DFT results

tetragonal Pd₂S (space group P4/mmm, tetragonal), no spin
functional: r2SCAN+rVV10
average volume per atom: 16 Å3/atom

monoclinic Mg₃Mn₂N₄ (space group C2/m, monoclinic)
functional: HSE06
average volume per atom: 11 Å3/atom

hexagonal GaTi₃O₆ (space group P6₃/mcm, hexagonal)
functional: r2SCAN+U
average volume per atom: 15 Å3/atom

Pt3GeSe5 (space group Cm)
functional: r2SCAN+rVV10
average volume per atom: 20 Å3/atom

tetragonal BaMn₂Cr₂F₁₂ (space group P-4m2, tetragonal)
functional: r²SCAN
average volume per atom: 15 Å3/atom

monoclinic Na₂AlBO₄ (space group P2₁/c, monoclinic)
functional: r²SCAN
average volume per atom: 11 Å3/atom

orthorhombic LaSbTe₃ (space group Cmcm, orthorhombic)
functional: r2SCAN+rVV10
average volume per atom: 33 Å3/atom

Cu2AuGe (space group Pmma)
functional: r²SCAN
average volume per atom: 16 Å3/atom

monoclinic Mn₂TiO₆ (space group P2₁, monoclinic)
functional: r2SCAN+U
average volume per atom: 10 Å3/atom

LiMn2Ga (space group P4/mmm)
functional: r²SCAN
average volume per atom: 14 Å3/atom

InGe (space group P21/m)
functional: r²SCAN
average volume per atom: 25 Å3/atom

orthorhombic YPtGaO₅ (space group P2₁2₁2₁, orthorhombic)
functional: r2SCAN+U
average volume per atom: 11 Å3/atom

Ga2SiTe5 (space group C2/m)
functional: r2SCAN+rVV10
average volume per atom: 33 Å3/atom

Pd8Te (space group I4/mmm)
functional: r²SCAN
average volume per atom: 16 Å3/atom

monoclinic ordered BaGe₀.₅Si₀.₅P₂ (space group C2, monoclinic)
functional: r²SCAN
average volume per atom: 26 Å3/atom

Fe5Pt3 (space group Cmmm)
functional: PBEsol
average volume per atom: 13 Å3/atom